DFT results

α-quartz GeO2 [P3121], Y on Ge's site, net spin 2 μB at charge +1 and 1 μB at charge 0; HSE06 (remark: it has rearranged away from the named sites; the same atoms are lower as another defect; the spin is unsure; one vibration describes it poorly; such values missed their lab check); Huang-Rhys parameter for charge state +1, from the relaxed geometry of charge state 0 49; effective harmonic phonon energy of the q = +1 potential energy curve in the +1/0 configuration coordinate diagram 16 meV; Huang-Rhys parameter for charge state 0, from the relaxed geometry of charge state +1 89; effective harmonic phonon energy of the q = 0 potential energy curve in the +1/0 configuration coordinate diagram 18 meV; luminescence band width at 0 K for capture of an electron by the defect with charge +1 0.43 eV
c-silicon, defect pair of an interstitial O atom and N at a substitutional site, net spin 0 μB at charge +1 and 1 μB at charge 0; DD-r2SCAN (remark: one vibration describes it poorly; such values missed their lab check); Huang-Rhys parameter for charge state +1, from the relaxed geometry of charge state 0 7.6; effective harmonic phonon energy of the q = +1 potential energy curve in the +1/0 configuration coordinate diagram 29 meV; Huang-Rhys parameter for charge state 0, from the relaxed geometry of charge state +1 28; effective harmonic phonon energy of the q = 0 potential energy curve in the +1/0 configuration coordinate diagram 22 meV
α-quartz silicon dioxide [#154], defect pair of a vacancy on the O sublattice and a substitutional Ge impurity at the Si site, net spin 0 μB at charge +2 and 1 μB at charge +1; HISS (remark: one charge is never the lowest (negative U); an unsure charge correction; one vibration describes it poorly; such values missed their lab check); Huang-Rhys parameter for charge state +2, from the relaxed geometry of charge state +1 100; effective harmonic phonon energy of the q = +2 potential energy curve in the +2/+1 configuration coordinate diagram 20 meV; Huang-Rhys parameter for charge state +1, from the relaxed geometry of charge state +2 100; effective harmonic phonon energy of the q = +1 potential energy curve in the +2/+1 configuration coordinate diagram 31 meV
HfZrO4 (HZO) [#7], substitutional C impurity at the O site, on the O site with 1 Hf + 2 Zr neighbours at a mean 2.11 Å, net spin 0 μB at charge 0 and 1 μB at charge -1, in a metastable form at charge -1; HSE06 (remark: one charge is never the lowest (negative U); a lower electronic state was found; one vibration describes it poorly; such values missed their lab check); Huang-Rhys parameter for charge state 0, from the relaxed geometry of charge state -1 25; effective harmonic phonon energy of the q = 0 potential energy curve in the 0/-1 configuration coordinate diagram 56 meV; effective harmonic phonon energy of the q = -1 potential energy curve in the 0/-1 configuration coordinate diagram 34 meV
2H-molybdenum(IV) sulfide, interstitial H atom, net spin 0 μB at charge +1 and 1 μB at charge 0; r2SCAN (remark: one vibration describes it poorly; such values missed their lab check); Huang-Rhys parameter for charge state +1, from the relaxed geometry of charge state 0 9.1; effective harmonic phonon energy of the q = +1 potential energy curve in the +1/0 configuration coordinate diagram 64 meV; effective harmonic phonon energy of the q = 0 potential energy curve in the +1/0 configuration coordinate diagram 62 meV
hexagonal lanthanum(III) oxide [#164], substitutional Bi impurity at the La site, net spin 0 μB at charge +2 and 1 μB at charge +1; HISS (remark: one charge is never the lowest (negative U); one vibration describes it poorly; such values missed their lab check); Huang-Rhys parameter for charge state +2, from the relaxed geometry of charge state +1 71; effective harmonic phonon energy of the q = +2 potential energy curve in the +2/+1 configuration coordinate diagram 29 meV; Huang-Rhys parameter for charge state +1, from the relaxed geometry of charge state +2 51; effective harmonic phonon energy of the q = +1 potential energy curve in the +2/+1 configuration coordinate diagram 33 meV; luminescence band width at 0 K for capture of an electron by the defect with charge +2 0.43 eV
B4 zinc(II) oxide, defect pair of an interstitial H atom and a substitutional Sn impurity at the Zn site, net spin 0 μB at charge +3 and 1 μB at charge +2, in a metastable form at charge +3; r2SCAN (remark: one charge is never the lowest (negative U); the pair isn't bound at some charges; one vibration describes it poorly; from an extrapolated curve; such values missed their lab check); Huang-Rhys parameter for charge state +2, from the relaxed geometry of charge state +3 13
zinc-blende GaAs [F-43m], Zn on Ga's site next to a vacancy of Ga, net spin 0 μB at charge -2 and 1 μB at charge -3; HISS (remark: the same atoms are lower as another defect; the spin is unsure; a lower electronic state was found; the pair isn't bound at some charges; one vibration describes it poorly; such values missed their lab check); Huang-Rhys parameter for charge state -2, from the relaxed geometry of charge state -3 22; effective harmonic phonon energy of the q = -2 potential energy curve in the -2/-3 configuration coordinate diagram 14 meV; Huang-Rhys parameter for charge state -3, from the relaxed geometry of charge state -2 73; effective harmonic phonon energy of the q = -3 potential energy curve in the -2/-3 configuration coordinate diagram 15 meV